DFT results

Within vdW-DF, 4H-ZnS (uniaxial strain ∥ [0001]: -0.5%) is found to have a calculated minimum direct energy gap of 2.168 eV. Experimentally, unstrained ZnS (4H, P63mc) has a band gap of 3.85 eV.